Computed values

| formula | case | functional | remark | result |
|---|---|---|---|---|
| amorphous phase of GeSe | reaction Ge-Se + H2O → Ge-OH + H-Se of one molecule with one Ge-Se bond, at one 2.47 Å bond picked as typical, with the attacked Ge bonded to 2 Se and 2 Ge, and the leaving Se to 3 Ge at angles of 111° and 116° to the bond, at the transition state | r²SCAN+rVV10 | a learned potential made the glass | partial charge of the attacked germanium from Bader analysis 0.79 e; QTAIM charge of the leaving Se atom -0.54 e; net atomic charge of the molecule's O from Bader analysis -1.24 e; Bader charge q(H) of the transferred atom 0.22 e |
| amorphous GeO2 | reaction Ge-O + CH3OH → Ge-OCH3 + H-O of one molecule with one Ge-O bond, at one 1.74 Å bond picked as typical, with the attacked Ge bonded to 4 O, and the leaving O to 2 Ge at an angle of 126° to the bond, before the molecule comes | r²SCAN+rVV10 | a learned potential made the glass | partial charge of the attacked germanium from Bader analysis 2.50 e; QTAIM charge of the leaving O atom -1.25 e |